DFT results

crystal & symmetry & lab value & functional & result \\
\hline
AgGaSeS & Cc & - & hybrid DFT (HSE06) & electronic permittivity 6.35; refractive index 2.52; birefringence 0.074; reflectance below the gap 0.186; electronic polarisability 14.1 Å³ per formula unit \\
NaSbP2S6 & No. 4 & - & hybrid DFT (HSE06) & electronic permittivity 5.22; refractive index 2.28; birefringence 0.123; reflectance below the gap 0.153; electronic polarisability 33.1 Å³ per formula unit \\
Mo2WTe6 & No. 187 & - & hybrid DFT (HSE06) & electronic permittivity 13.6; refractive index 3.69; birefringence 1.561; reflectance below the gap 0.329; electronic polarisability 46.1 Å³ per formula unit \\
In7GeIrO8 & No. 216 & - & DFT (r2SCAN) & electronic permittivity 6.87; ionic permittivity 9.63; refractive index 2.62; birefringence 0.000; reflectance below the gap 0.200; electronic polarisability 41.5 Å³ per formula unit \\
monoclinic Na3YCl6 & P21/c & - & hybrid DFT (HSE06) & electronic permittivity 2.64; refractive index 1.63; birefringence 0.008; reflectance below the gap 0.057; electronic polarisability 20.5 Å³ per formula unit \\
Na2PbP2O7 & P-1 & - & hybrid DFT (HSE06) & electronic permittivity 2.83; refractive index 1.68; birefringence 0.063; reflectance below the gap 0.065; electronic polarisability 14.3 Å³ per formula unit \\
Ti6Ba2O11N2 & No. 8 & - & hybrid DFT (HSE06) & electronic permittivity 5.22; refractive index 2.29; birefringence 0.295; reflectance below the gap 0.153; electronic polarisability 37.7 Å³ per formula unit \\
LaPN2 & No. 15 & - & hybrid DFT (HSE06) & electronic permittivity 5.33; refractive index 2.31; birefringence 0.446; reflectance below the gap 0.156; electronic polarisability 9.88 Å³ per formula unit \\
wolframite-type MoMnO4 & - & MoMnO4 (C2/m): refractive index 2.11 (mean index, strongly birefringent) & hybrid DFT (HSE06) & electronic permittivity 5.53; refractive index 2.35; birefringence 0.223; reflectance below the gap 0.162; electronic polarisability 9.85 Å³ per formula unit \\
HfGd2O5 & No. 63 & - & r2SCAN and HSE06 & electronic permittivity 3.48; ionic permittivity 8.63; refractive index 1.87; birefringence 0.038; reflectance below the gap 0.091; electronic polarisability 13.8 Å³ per formula unit \\
YSrBS4 & No. 11 & - & hybrid DFT (HSE06) & electronic permittivity 5.17; refractive index 2.27; birefringence 0.109; reflectance below the gap 0.151; electronic polarisability 20.4 Å³ per formula unit \\
Mn5MgSe6 & No. 12 & - & hybrid DFT (HSE06) & electronic permittivity 7.67; refractive index 2.77; birefringence 0.016; reflectance below the gap 0.220; electronic polarisability 39.6 Å³ per formula unit \\